First-principles data

compound; space group; system; functional; remark; energy relative to the Fm-3m structure [meV/atom]
monoclinic BiBa2SbO6; -; -; PW91; doubtful: it includes the strain energy of another functional's geometry; -11.39
copper(I) telluride; C2/c; -; revPBE+D3; doubtful: it includes the strain energy of another functional's geometry; -0.46
PdNi3; P63/mmc; -; PBEsol; doubtful: it includes the strain energy of another functional's geometry; -81.06
tetragonal potassium hexachlorostannate; -; -; MACE-MPA-0+D3(BJ) (machine-learned potential); -; -3.02
zirconium disulfide; P42/nmc; -; PBEsol; -; -55.80
monoclinic TaBiBa2O6; -; -; revTPSS; doubtful: it includes the strain energy of another functional's geometry; -16.36
cubic perovskite barium bismuthate; -; started as Pm-3m; MACE-MPA-0 (machine-learned potential); -; 0.00
sodium sulfide; P63/mmc; -; PBEsol+D3(BJ); -; 49.29
CuAl2; P4/mmm; -; MACE-MPA-0 (machine-learned potential); -; 161.1